Simulation summary

With PBEsol on r2SCAN geometries, we obtain for substitutional Sn on the Ta site in amorphous Ta4N (unweighted average over sites) (remark: not checked against measurements; a learned potential made the glass; other atoms move most in some hops; some hops don't start from their lowest state; some hops differ from the host atom's; only 2 sites gave a value; sites were chosen for an easy hop of the host's atom) an activation energy of the vacancy hop relative to Ta's own (barrier difference less binding) of -0.25 eV.